First-principles data

## BBr₃ (P6₃/m, #176)
r2SCAN with spin–orbit coupling results
valence spin splitting: 0.00 meV
valence spin splitting coefficient α: 0.00 eV Å
conduction spin splitting: 0.00 meV
conduction spin splitting coefficient α: 0.00 eV Å

## C10H8Br4N2Pt (Pc)
r2SCAN results
r2SCAN gap without the coupling: 2.20 eV

## NbCoIr₂ (Amm2, #38)
r2SCAN results
states at Fermi level with spin-orbit coupling: 0.41 per eV per atom
cohesive energy with spin-orbit coupling: 6.42 eV/atom

## AgTaS₃ (Cmcm, #63)
r2SCAN results
elastic constant (C11): 188 GPa
elastic constant (C12): 41.6 GPa
elastic constant (C13): 52.2 GPa
elastic constant (C22): 116 GPa
elastic constant (C23): 74.8 GPa
elastic constant (C33): 239 GPa